cubic ZnCa₃O₄ (Pm-3m, cubic) / DFT (r2SCAN) / calculated band gap: 1.81 eV
monoclinic PdNa₂O₃ (C2/m, monoclinic) / B1WC / calculated band gap: 2.57 eV
triclinic PbAuAsO₄ (P-1, triclinic) / DFT (r2SCAN) / calculated band gap: 2.40 eV
monoclinic ordered Sn₀.₂₅Ge₀.₇₅O₂ (C2/m, monoclinic) / hybrid DFT (HSE06) / calculated band gap: 3.33 eV
monoclinic Ge₂BiSbSe₅ (Cm, monoclinic), uniaxial strain ε = +1% along [100] / evGW@r2SCAN / calculated band gap: 0.36 eV
rhombohedral Zn₂Pb₂CdSe₅ (R3m, rhombohedral) / HISS+SOC / calculated band gap: 1.35 eV
MgRh5 (R32), +2.4% biaxial strain in the (0001) plane / hybrid DFT (HSE06) / calculated band gap: 0.00 eV
tetragonal K₄H₃F (I4/mmm, tetragonal) / HISS / calculated band gap: 5.29 eV
SiGe (P3m1), at 1.5 GPa / DFT (r2SCAN) / calculated band gap: 0.67 eV; vs experiment: Si0.5Ge0.5 (alloy, amorphous): optical gap = 1.45 eV (film, hydrogenated a-Si,Ge:H, about 50 at.% Ge, glow discharge, Tauc plot)
δ-Ga₂O₃ / DD-RSH-CAM / calculated band gap: 5.81 eV; vs experiment: Ga2O3 (C2/m): band gap = 4.9 eV (direct)
orthorhombic Pb₃Fe₂Mn (Cmmm, orthorhombic) / HSE03 / calculated band gap: 0.00 eV
orthorhombic VAl₃O₄Cl₄ (Fmm2, orthorhombic), in the Sc₃VO₄Cl₄ lattice / rVV10 / calculated band gap: 0.50 eV
AgF2H (P63/mmc) / GW (G₀W₀@PBE) / calculated band gap: 4.86 eV
monoclinic Sc₂Na₂SeTe₃ (C2, monoclinic) / hybrid DFT (HSE06) / calculated band gap: 2.80 eV
CaInAlCl4F2 (C2) / HISS / calculated band gap: 5.68 eV
orthorhombic PdRb₂F₃Cl (Amm2, orthorhombic), [001]–[010] shear strain: +4.5% / hybrid DFT (HSE06) / calculated band gap: 3.71 eV